MACE-MPA-0 (machine-learned potential) predicts that Ca<sub>2</sub>HfSnPN<sub>3</sub> [Pm, #6] (remark: without LO-TO splitting) has a highest Γ-point phonon frequency of 559 cm^-1.